Compound  System  Functional  Remark  ⁸⁹Y isotropic hyperfine coupling constant [MHz]  ⁸⁹Y dipolar hyperfine coupling constant T (A∥ = A<sub>iso</sub> + 2T) [MHz]
cubic O<sub>3</sub>Y<sub>2</sub>  native O interstitial adjacent to Ge at the Y position, charge 0, spin 1/2, on the Y site with 6 O at a mean 2.28 Å, about C1 symmetry, nucleus: Y with 7 O at 2.17 to 3.03 Å, 2.17 Å from the atom with the most spin  DD-PBE0 on HSE06 geometries  this charge is never the stable one; the isotropic part lacks core polarization  4.47  -0.33
baddeleyite-type HfO<sub>2</sub>  Y at the Hf position adjacent to Nb at the Hf position, charge -1, spin 1/2, about C1 symmetry, nucleus: Y with 7 O at 2.17 to 2.36 Å, part of the defect, 3.3 Å from the atom with the most spin  DD-PBE0 on HSE06 geometries  hardly checked against measurements for such a metal; the isotropic part lacks core polarization  -1.62  -0.17